Task: estimate the r2SCAN result for an O atom (bonded to 2 In and 1 Ga at 1.90 to 2.18 Å) in InGaZnO4 in a low-density amorphous state at 5.53 g/cm³ (melt-quench model no. 6, without defects) (remark: such values missed their lab check; a learned potential made the glass).
Answer: C_Q (e²qQ/h) of ¹⁷O 5.64 MHz and EFG asymmetry parameter η 0.18

Q: What does optB86b-vdW on r²SCAN geometries give for a substitutional Al impurity at the Mo site in MoSi2 in #139 (Δμ_i ≤ 0 and vacancy E_f ≥ 0 as the only bounds on the rich limits, no limits from other compounds) (remark: not checked against measurements; may not be converged with the cell's size)?
A: The E_sol(Al), Mo-rich, μ_Al = E_bulk(Al) is 3.46 eV and the E_sol(Al), Si-rich, μ_Al = E_bulk(Al) is 2.08 eV.

Q: What does r²SCAN+rVV10 give for polar orthorhombic (Pca21) HfO2 ((001) film at -2% biaxial strain)?
A: The mass density is 10.852 g/cc and the ω_eff of the polar phonons is 331 cm-1.

Q: What does r²SCAN ΔSCF on r²SCAN+rVV10 geometries give for an F atom (bonded to Ta; F-Ta 1.88 Å) of intact adsorbed TaF5 on bare Ru(0001) surface (adsorbed at an areal density of 0.99/nm²) (remark: not checked against measurements)?
A: The initial-state part of the F 1s shift (relative to F bonded to Ta in gaseous TaF5, 1.84 Å from its heavy neighbour, after adding the adsorbate-free surface's work function) is -1.79 eV.

Q: What does rev-vdW-DF2 give for the reaction Hacac* → acac* + H* on Ru/Si-terminated CsCl-type RuSi(110) (Hacac: acetylacetone (enol), acac: acetylacetonate) (remark: this method missed its lab check)?
A: The intrinsic activation energy of the surface step, from the adsorbed reactant is 0.69 eV and the transition-state energy relative to the gas-phase reactant is -0.20 eV.

Task: estimate the dielectric-dependent range-separated hybrid r²SCAN result for the adsorbed Sb atom on suspended single-layer penta-PdSe2.
Answer: charge state with the lowest formation energy at midgap E_F 0.00 e, q_max (stable charge states) 1 e and smallest stable q (signed) -1 e

Q: What does optB88-vdW//rev-vdW-DF2 give for MoCl2* dissociation to MoCl* + Cl* at the (111) surface of molybdenum (remark: the same calculation in rev-vdW-DF2 missed its lab check)?
A: The intrinsic activation energy of the surface step, from the adsorbed reactant is 0.24 eV.

Task: estimate the rev-vdW-DF2//r²SCAN+rVV10 result for SiMe3(OH) adsorbed on hydroxylated monoclinic ZrO2(-111), with 4.5 bridging OH per nm² (coverage 0.75 per nm², reacted: split into SiC3H9O (on Zr) and H (on O), 1 O-H bond opened) (remark: not checked against measurements; other products may be lower).
Answer: E_ads for reactive adsorption from the gas phase (negative if exothermic) -1.47 eV